First-principles data

| Crystal | Symmetry | System | Theory | Remark | Magnetic moment per atom [μ_B/atom] |
|---|---|---|---|---|---|
| Al2 Co1 Ni1 | P2/m | - | GGA-PBE | - | 0.19 |
| MnCoFe2 | C2/m | - | r²SCAN | - | 2.52 |
| Ba2 Hf1 Mn1 O6 | P4/mmm | - | GGA-PBEsol | not the ground state | 0.30 |
| CrSbI | P-6m2 | - | optB88-vdW | - | 1.05 |
| Bi3 Fe1 O6 | P31c | - | r²SCAN | - | 0.00 |
| Se5 V2 | Cmmm | - | LAK | - | 0.08 |
| grattarolaite (Fe3PO7) | - | under biaxial strain of -2.25% in the (0001) plane | GGA-PBE | not the ground state | 1.36 |
| B2 Mo3 Ni1 Ru4 | P4/mbm | - | GGA-PBE | - | 0.00 |
| Ce3 Ga1 | Pm-3m | - | GGA-PBEsol | doubtful | 0.22 |
| Fe1 Mn1 Pt6 | P4/mmm | under biaxial strain of +0.8% in the (100) plane | GGA-PBE | - | 1.10 |
| Fe6 Ni5 Pt1 | P4/mmm | - | GGA-PBE | - | 1.65 |
| O8 Ta1 Ti2 V1 | Pmm2 | strained +4.5% in shear between [100] and [001] | rSCAN | - | 0.16 |
| Co6 Ge3 Si3 Ti1 | P3m1 | under biaxial strain of -2% in the (0001) plane | GGA-PBE | - | 0.05 |
| Ba2 La1 Ni3 O7 | Pmmm | - | r2SCAN+rVV10 | - | 0.29 |
| Cu2 Ge1 O6 Sn1 | R3 | - | GGA-PBE | - | 0.20 |
| O4 P1 V1 | Cmmm | under biaxial strain of -2.4% in the (001) plane | r²SCAN | - | 0.00 |
| Fe1 Mn1 Pd6 | Fm-3m | lattice parameters set to MnFeNi6 values | GGA-PBEsol | - | 0.98 |
| Fe3NiB4 | Pmn21 | +2.25% biaxial strain in the (100) plane, other dimensions held | GGA-PBEsol | - | 0.31 |
| Na4Mn4PAs3 | P4mm | +0.8% biaxial strain in the (100) plane | LDA | - | 0.00 |
| Fe4 K2 O7 | P-31m | - | r²SCAN | - | 0.00 |
| Co2 Cs2 F8 Sr1 | R-3m | - | r²SCAN | - | 0.46 |
| Co1 Ni1 Pd1 Ru1 | Pmmm | - | revPBE | - | 1.07 |
| As2 Au1 Mn2 Ni1 | R3m | - | GGA-PBE | - | 1.50 |
| F4 Fe1 Pt1 | I4/mcm | - | r²SCAN | - | 0.00 |
| Fe2 Se1 Te1 | P4mm | - | rVV10 | not the ground state | 0.19 |
| Hf1 O6 Ru1 Sr2 | C2/m | - | r2SCAN+rVV10 | - | 0.20 |
| ilmenite-type manganese metastannate | R-3 | +3% (0001) biaxial strain, out-of-plane dimension fixed | GGA-PBEsol | - | 0.00 |
| As1 Cs1 Fe2 Si1 | I4mm | AFM, alternating (100) planes | GGA-PBEsol | - | 0.00 |
| Co2TaGe2 | Pbcm | - | GGA-PBE | - | 0.00 |
| CeB6 (cerium hexaboride) | Pm-3m | - | GGA-PBE | - | 0.10 |
| MnS (manganese(II) sulfide) | I-4m2 | under biaxial strain of -2% in the (001) plane | GGA-PBE | - | 0.00 |
| Gd2Cr3Mn9As7 | P-6 | - | PBE+U | - | 0.55 |